{"compound": "Zr_Hf at the 180° domain wall on (100) in polar orthorhombic HfO2 (space group Pca2_1)", "system": "with the tetragonal pattern kept and the polar layers in register, charge 0, defect at (0, 0, 0) of the non-polar parent's cell, one defect per 51 Å² of wall", "method": "r²SCAN+rVV10", "remark": "not checked against measurements", "magnitude of the energy change of the defect from one domain to the other [eV]": 0.000}
{"compound": "La in place of Hf paired with a vacancy of O at the 180° domain wall on (100) in polar orthorhombic (Pca21) Hf0.5Zr0.5O2", "system": "with the tetragonal pattern kept and the polar layers in register, cations ordered in planes that alternate along c, charge +1, defect at (0, 0, 0) and (0.25, -0.25, 0.25) of the non-polar parent's cell, 3-fold O site, one defect per 51 Å² of wall", "method": "PBEsol on r²SCAN+rVV10 geometries", "remark": "not checked against measurements; the defect changes its form as the wall passes; the defect's form is only metastable; uncorrected for its images' field, which can attract the wall", "magnitude of the energy change of the defect from one domain to the other [eV]": 0.445}
{"compound": "V_O at the 180° (100) DW in polar o-phase HfO2 (Pca2_1)", "system": "with the tetragonal pattern kept and the polar layers in register, charge 0, defect at (0.25, 0.25, 0.25) of the non-polar parent's cell, 4-fold O site, one defect per 51 Å² of wall", "method": "PBEsol on r²SCAN+rVV10 geometries", "remark": "not checked against measurements", "magnitude of the energy change of the defect from one domain to the other [eV]": 0.003}
{"compound": "H_O at the 180° domain wall on (100) in polar orthorhombic Hf0.5Zr0.5O2 (space group Pca2_1)", "system": "with the tetragonal pattern reversed and the polar layers in register, cations ordered in planes that alternate along c, charge +1, defect at (0.25, 0.75, 0.25) of the non-polar parent's cell, 3-fold O site, one defect per 51 Å² of wall", "method": "PBEsol on r²SCAN+rVV10 geometries", "remark": "not checked against measurements; the two domains differ here, though by symmetry they shouldn't; uncorrected for its images' field, which can attract the wall", "magnitude of the energy change of the defect from one domain to the other [eV]": 0.052}
{"compound": "Al in place of Hf paired with a vacancy of O at the 180° domain wall on (100) in polar orthorhombic (Pca21) HfO2", "system": "with the tetragonal pattern kept and the polar layers in register, charge +1, defect at (0, 0, 0) and (0.25, -0.25, -0.25) of the non-polar parent's cell, 3-fold O site, one defect per 51 Å² of wall", "method": "r²SCAN on r²SCAN+rVV10 geometries", "remark": "not checked against measurements; uncorrected for its images' field, which can attract the wall", "magnitude of the energy change of the defect from one domain to the other [eV]": 0.507}
{"compound": "Al in place of Hf paired with a vacancy of O at the 180° domain wall on (110) in polar orthorhombic (Pca21) Hf0.5Zr0.5O2", "system": "with the tetragonal pattern reversed and the polar layers in register, cations ordered in planes that alternate along c, charge +1, defect at (0, 0, 0) and (0.25, -0.25, -0.25) of the non-polar parent's cell, 3-fold O site, one defect per 74 Å² of wall", "method": "r²SCAN+rVV10", "remark": "not checked against measurements; uncorrected for its images' field, which can attract the wall; the defect changes its form as the wall passes", "magnitude of the energy change of the defect from one domain to the other [eV]": 0.614}
{"compound": "substitutional Y on the Hf site with a paired O vacancy at the 180° domain boundary on the (010) plane in polar Pca2₁ HfO2", "system": "with the tetragonal pattern kept and the polar layers in register, charge +1, defect at (0, 0, 0) and (-0.25, -0.25, 0.25) of the non-polar parent's cell, 3-fold O site, one defect per 53 Å² of wall", "method": "r²SCAN+rVV10", "remark": "not checked against measurements; uncorrected for its images' field, which can attract the wall", "magnitude of the energy change of the defect from one domain to the other [eV]": 0.110}
{"compound": "N_O at the 180° domain wall on (010) in polar orthorhombic Hf0.5Zr0.5O2 (space group Pca2_1)", "system": "with the tetragonal pattern kept and the polar layers in register, cations ordered in planes that alternate along c, at -2% biaxial strain across the polar axis, charge -1, defect at (0.25, 0.75, 0.25) of the non-polar parent's cell, 3-fold O site, one defect per 53 Å² of wall", "method": "LDA on r²SCAN+rVV10 geometries", "remark": "not checked against measurements; the periodic cell distorts the wall's potential step; uncorrected for its images' field, which can attract the wall", "magnitude of the energy change of the defect from one domain to the other [eV]": 0.104}